DFT results

Task: estimate the r2SCAN meta-GGA result for a neutral Cu self-interstitial in trigonal ZrCuSn (space group P31m) (27-site supercell).
Answer: largest atomic shift in the host crystal 1.544 Å

Q: What does r2SCAN meta-GGA give for a neutral vacant Ba site (10-fold site) in triclinic Ba2GaSnAs (space group P-1) (30-site supercell)?
A: The largest atomic shift in the host crystal is 0.264 Å.

Task: estimate the r2SCAN meta-GGA result for a neutral Kr interstitial in Sc6In2N (space group Fm-3m) (36-atom cell).
Answer: largest atomic shift in the host crystal 0.145 Å

Task: estimate the r2SCAN meta-GGA result for neutral interstitial C in tetragonal Nb5Mo4Al (space group P4/mmm) (40-site supercell).
Answer: largest atomic shift in the host crystal 0.444 Å

Task: estimate the r2SCAN meta-GGA result for a neutral H interstitial in Al8P6AsSb (space group Amm2) (32-atom cell).
Answer: largest atomic shift in the host crystal 0.650 Å

Q: What does r2SCAN meta-GGA give for a neutral Sn self-interstitial in hexagonal Zr3SnTe8 (space group P63mc) (24-site supercell)?
A: The largest atomic shift in the host crystal is 0.697 Å.

Q: What does r2SCAN meta-GGA give for a neutral Cr self-interstitial in A-site-ordered spinel CuGaCr4S8 (28-site supercell) (remark: not the ground state)?
A: The largest atomic shift in the host crystal is 0.320 Å.

Q: What does r2SCAN meta-GGA give for a neutral Ca interstitial in Ca4MgAg (space group P4/mmm) (24-atom cell)?
A: The largest atomic shift in the host crystal is 1.070 Å.

Task: estimate the r2SCAN meta-GGA result for neutral interstitial C in orthorhombic Au8CuSn2 (space group Immm) (33-site supercell).
Answer: largest atomic shift in the host crystal 0.733 Å

Task: estimate the r2SCAN meta-GGA result for neutral antisite Ge on the Pb sublattice in orthorhombic Sr2PbGe2 (space group Cmmm) (30-site supercell).
Answer: largest atomic shift in the host crystal 0.236 Å

Task: estimate the HSE06 hybrid DFT result for a neutral O vacancy (site 1 of 5) in Y6TaNbO14 (space group C2/m) (44-atom cell).
Answer: largest atomic shift in the host crystal 0.371 Å

Q: What does r2SCAN meta-GGA give for a neutral C interstitial in Ag2CuAl (space group P2/m) (32-atom cell)?
A: The largest atomic shift in the host crystal is 0.297 Å.

Task: estimate the r2SCAN meta-GGA result for a neutral Br self-interstitial in trigonal NaSrLaBr6 (space group P3) (27-site supercell).
Answer: largest atomic shift in the host crystal 1.427 Å

Task: estimate the r2SCAN meta-GGA result for a neutral Y self-interstitial in orthorhombic Y4Sb3S (space group Cmmm) (32-site supercell).
Answer: largest atomic shift in the host crystal 1.441 Å

Task: estimate the r2SCAN meta-GGA result for neutral interstitial H in orthorhombic Mg3Au2Zn2 (space group Cmmm) (28-site supercell).
Answer: largest atomic shift in the host crystal 0.069 Å

Q: What does r2SCAN meta-GGA give for a neutral Y self-interstitial in orthorhombic YAgSeTe (space group Cmm2) (32-site supercell)?
A: The largest atomic shift in the host crystal is 2.496 Å.

Q: What does r2SCAN meta-GGA give for neutral interstitial He in trigonal Ir2InO6 (space group P-31m) (27-site supercell)?
A: The largest atomic shift in the host crystal is 0.057 Å.

Q: What does r2SCAN meta-GGA give for a neutral Zn interstitial in SrAu10Zn2 (space group P-1) (26-atom cell)?
A: The largest atomic shift in the host crystal is 1.052 Å.

Q: What does r2SCAN meta-GGA give for a neutral C self-interstitial in hexagonal Zr4InC2S (space group P-6m2) (32-site supercell)?
A: The largest atomic shift in the host crystal is 0.199 Å.

Q: What does r2SCAN meta-GGA give for a neutral P self-interstitial in orthorhombic ordered In0.75Ga0.25P (space group Pmm2) (32-site supercell)?
A: The largest atomic shift in the host crystal is 0.868 Å.

Q: What does r2SCAN meta-GGA give for a neutral Zn self-interstitial in wurtzite ZnS (36-site supercell)?
A: The largest atomic shift in the host crystal is 0.132 Å.

Task: estimate the r2SCAN meta-GGA result for a neutral B interstitial in Pt3Au (space group R-3m) (36-atom cell).
Answer: largest atomic shift in the host crystal 0.113 Å

Q: What does r2SCAN meta-GGA give for neutral interstitial Cu in orthorhombic Cd4Zn3Te7 (space group Imm2) (28-site supercell)?
A: The largest atomic shift in the host crystal is 0.591 Å.

Q: What does r2SCAN meta-GGA give for neutral interstitial O in rhombohedral Sc6InN7 (space group R-3) (28-site supercell)?
A: The largest atomic shift in the host crystal is 0.411 Å.

Task: estimate the r2SCAN meta-GGA result for a neutral F self-interstitial in rhombohedral TlTaF6 (space group R-3m) (24-site supercell).
Answer: largest atomic shift in the host crystal 1.630 Å

Q: What does r2SCAN meta-GGA give for neutral interstitial C in tetragonal Mg4SnSb (space group P4/mmm) (48-site supercell)?
A: The largest atomic shift in the host crystal is 0.732 Å.

Task: estimate the HSE06 hybrid DFT result for a neutral O interstitial in RbBiF6 (space group R-3) (24-atom cell).
Answer: largest atomic shift in the host crystal 0.825 Å

Q: What does r2SCAN meta-GGA give for neutral interstitial H in rhombohedral Y3Pd2 (space group R-3) (30-site supercell)?
A: The largest atomic shift in the host crystal is 0.014 Å.

Task: estimate the r2SCAN meta-GGA result for neutral interstitial B in tetragonal Ta4AlSi (space group P4/mcc) (24-site supercell).
Answer: largest atomic shift in the host crystal 0.459 Å

Task: estimate the DFT (PBEsol) result for neutral interstitial Xe in GeS2-II (30-site supercell).
Answer: largest atomic shift in the host crystal 0.948 Å

Q: What does DFT (PBEsol) give for a neutral Co self-interstitial in tetragonal Na5Co2S4Br (space group I4mm) (36-site supercell) (remark: doubtful)?
A: The largest atomic shift in the host crystal is 1.089 Å.

Q: What does r2SCAN meta-GGA give for neutral interstitial O in monoclinic Y2Sc3GaN6 (space group C2/m) (36-site supercell)?
A: The largest atomic shift in the host crystal is 0.897 Å.